| crystal | symmetry | system | theory | result |
|---|---|---|---|---|
| ScMo3B4 | Pmm2 | - | r2SCAN meta-GGA | volume 10.8 Å³/atom |
| cubic SrF2 | Fm-3m | - | r2SCAN meta-GGA | lattice thermal conductivity in its best direction at 300 K by the Boltzmann equation in r2SCAN 10.07 W/(m K); free path beyond which half of the heat is carried at 300 K by the Boltzmann equation in r2SCAN 21.1 nm; mean lattice thermal conductivity with one isotope of each element at 300 K by the Boltzmann equation in r2SCAN 10.08 W/(m K); share of the heat-carrying phonons' scattering that is by four-phonon collisions at 300 K by the Boltzmann equation in r2SCAN 9 % |
| Ca-Ga compound Ca5Ga3 | I4/mcm, #140 | - | PBEsol, harmonic | lowest optical phonon at Γ (negative if imaginary) by PBEsol 62 cm⁻¹; highest phonon at Γ without the LO shift by PBEsol 214 cm⁻¹; lowest phonon among the waves that double the cell (negative if imaginary) by PBEsol 32 cm⁻¹; most imaginary phonon (negative, or 0 if there is none) by PBEsol 0 cm⁻¹; top of the phonon spectrum by PBEsol 216 cm⁻¹; mean phonon frequency by PBEsol 125 cm⁻¹ |
| copper gallium germanide CuGaGe | F-43m, #216 | - | r2SCAN meta-GGA | bulk modulus 94 GPa |
| AsPO4 | P1, #1 | - | HSE06 hybrid DFT | formation energy -1.79 eV/atom |
| CaICl3 | Cm, #8 | - | HSE06 hybrid DFT | calculated band gap 2.63 eV |
| radium palladium hydride RaPdH3 | I4/mmm, #139 | - | HSE06 hybrid DFT | formation energy -0.49 eV/atom |
| barium zinc antimonide BaZnSb2 | I4/mmm, #139 | - | r2SCAN+rVV10, from the optical spectrum | plasma energy of the free electrons 3.45 eV |
| Mg2Os3Si | P63/mmc | - | r2SCAN meta-GGA | volume 15.5 Å³/atom |
| Li2ZnF4 | I-42m | - | rev-vdW-DF2 | density 2.86 g/cm³; energy above competing phases 75 meV/atom |
| BiSbIBr | C2/m, #12 | - | r2SCAN+rVV10 | density 5.99 g/cm³; energy above competing phases 33 meV/atom; cohesive energy 2.48 eV/atom |
| nickel uranium oxide Ni2UO6 | C2/m, #12 | - | r2SCAN+U | formation energy -1.87 eV/atom |
| Rb4SrZnO4 | I222 | - | r2SCAN meta-GGA | magnetic moment 0.00 μB/atom |
| tungsten dioxydiiodide | C2/c, #15 | - | r2SCAN+rVV10 | magnetic moment 0.00 μB/atom |
| ZrGeTe | P4/nmm, #129 | - | r2SCAN meta-GGA | plasma energy in r2SCAN 3.44 eV; resistivity at 300 K of a square wire 8 nm wide in r2SCAN 40.5 μΩ cm; phonon-limited resistivity at 77 K by Ziman's formula in r2SCAN 2.82 μΩ cm; rise of the phonon-limited resistivity with temperature at 300 K in r2SCAN 0.37 % per K; Drude lifetime of the electrons at 300 K in r2SCAN 20.4 fs; ratio of the highest to the lowest resistivity by direction 10.24 |
| Na3In(PO4)2 | P21/c, #14 | - | r2SCAN meta-GGA | magnetic moment 0.00 μB/atom |
| Au2(SO4)3 | Cc | - | r2SCAN+rVV10 | density 3.65 g/cm³; energy above competing phases 26 meV/atom; cohesive energy 3.92 eV/atom |
| Th4GeAs3 | Pm-3m, #221 | - | DFT (PBEsol) | magnetic moment 0.00 μB/atom |
| thallium antimonide Tl3Sb | I4/mmm, #139 | - | r2SCAN meta-GGA | magnetic moment 0.00 μB/atom |
| lithium iridium silicide Li2IrSi | F-43m, #216 | - | r2SCAN meta-GGA | density 8.02 g/cm³; cohesive energy 4.29 eV/atom; states at Fermi level 0.31 per eV per atom |
| barium hafnium nitride BaHfN2 | P4/nmm, #129 | - | r2SCAN meta-GGA | volume 17.9 Å³/atom |
| NaIr(HF2)2F2 | C2/m, #12 | - | r2SCAN meta-GGA | density 4.41 g/cm³; energy above competing phases 95 meV/atom; cohesive energy 3.65 eV/atom |
| Te3S | P3121, #152 | temperature: 300, doping: 19 | a constant relaxation time in r2SCAN with spin-orbit coupling | Seebeck coefficient with 10¹⁹ electrons per cm³ at 300 K from the bands alone -315 μV/K; Seebeck coefficient with 10¹⁹ holes per cm³ at 300 K from the bands alone 422 μV/K |
| TiBCl | P-3m1 | - | DFT (PBEsol) | magnetic moment 0.00 μB/atom |